DFT results

DFT (PBEsol) predicts that Fe₁₅Co (Pm3̄m, No. 221) (+1% strain applied along the [001] axis) has a theoretical density of 8.476 g/cm^3, an average nearest-neighbor distance ⟨d_NN⟩ of 2.424 angstrom, a shortest center-to-vertex distance in the Fe coordination polyhedron of 2.422 angstrom, a maximum distance from Fe to its first-shell neighbors of 2.428 angstrom and a mean transverse strain ε_trans of -0.334 %.
As measured, LuPO4 (I41/amd) has a density of 6.53 g/cm³. DFT (PBEsol) predicts that LuPO4 (P6422) has a theoretical density of 5.483 g/cm^3, an average nearest-neighbor distance ⟨d_NN⟩ of 1.659 angstrom, a cell length a of 6.763 angstrom, a lattice parameter c of 6.191 angstrom and a min. NN distance for Lu of 2.251 angstrom.
DFT (PBEsol) gives CdZn3O4 (P-43m) a theoretical density of 6.021 g/cm^3, an average nearest-neighbor distance ⟨d_NN⟩ of 2.008 angstrom, a cell length a of 4.684 angstrom and an average O-site bond length (4 nearest neighbors) of 2.032 angstrom.
DFT (PBE) gives CoZrO₃ (R3c, No. 161) (remark: doubtful) a theoretical density of 5.641 g/cm^3, an average nearest-neighbor distance ⟨d_NN⟩ of 2.044 angstrom, a cell length a of 5.278 angstrom and an average Co-site bond length (6 nearest neighbors) of 2.142 angstrom.
As measured, Li2HfN2 (P-3m1) has a = 3.253, c = 5.457 Å (hexagonal). DFT (PBE) predicts that Li₂HfN₂ (P3̄m1, No. 164) has a theoretical density of 7.318 g/cm^3, an average nearest-neighbor distance ⟨d_NN⟩ of 2.105 angstrom, a cell length a of 3.251 angstrom, a lattice parameter c of 5.462 angstrom and an average Hf-site bond length (6 nearest neighbors) of 2.231 angstrom.
DFT (PBEsol) gives Ru2P3 (P63/mmc) a theoretical density of 6.616 g/cm^3, an average nearest-neighbor distance ⟨d_NN⟩ of 2.352 angstrom, a cell length a of 3.652 angstrom, a lattice parameter c of 12.82 angstrom and an average first-shell bond length around the P site of 2.414 angstrom.
DFT (PBEsol) gives SnGeSe₂ (R3̄m, No. 166) a theoretical density of 6.105 g/cm^3, an average nearest-neighbor distance ⟨d_NN⟩ of 2.841 angstrom, a cell length a of 4.058 angstrom, a lattice parameter c of 19.99 angstrom and an average Se-site bond length (6 nearest neighbors) of 2.876 angstrom.
DFT (PBE) predicts that TiTa (P4/mmm) has a theoretical density of 10.61 g/cm^3, an average nearest-neighbor distance ⟨d_NN⟩ of 2.799 angstrom, a cell length a of 2.799 angstrom, a lattice parameter c of 4.572 angstrom and an average Ti-site bond length (12 nearest neighbors) of 2.949 angstrom.
DFT (PBEsol) gives W8CoPdSi2 (P422) a theoretical density of 16.15 g/cm^3, an average nearest-neighbor distance ⟨d_NN⟩ of 2.499 angstrom, a cell length a of 5.971 angstrom, a lattice parameter c of 4.881 angstrom and an average Pd-site bond length (10 nearest neighbors) of 2.564 angstrom.
DFT (PBE) predicts that Ti₂V₂GeSi (P4mm, No. 99) has a theoretical density of 5.558 g/cm^3, an average nearest-neighbor distance ⟨d_NN⟩ of 2.565 angstrom, a cell length a of 3.564 angstrom, a lattice parameter c of 7.017 angstrom and an average first-shell bond length around the Ti site of 2.838 angstrom.
DFT (PBEsol) gives HfZr₃O₈ (Cmmm, No. 65) a theoretical density of 6.355 g/cm^3, an average nearest-neighbor distance ⟨d_NN⟩ of 2.085 angstrom, a cell length a of 6.845 angstrom, a cell parameter along the b axis of 6.852 angstrom, a lattice parameter c of 6.464 angstrom and an average Zr-site bond length (6 nearest neighbors) of 2.098 angstrom.
DFT (PBE) gives MnCoPd₃Cu₃ (Pmm2, No. 25) a theoretical density of 9.538 g/cm^3, an average nearest-neighbor distance ⟨d_NN⟩ of 2.623 angstrom, a cell length a of 3.643 angstrom, a cell parameter along the b axis of 3.843 angstrom, a lattice parameter c of 7.756 angstrom and an average Cu-site bond length (12 nearest neighbors) of 2.672 angstrom.